Task: estimate the DFT-PBE result for SmPd2Zn2 [I4/mmm].
Answer: formation energy from the elements -0.5 eV/atom

Q: What does PET-OMat-S (machine-learned potential) give for Si3CSn2 [P3m1] (+1.5% isotropic strain within the (0001) plane)?
A: The volume per atom is 22 Å3/atom.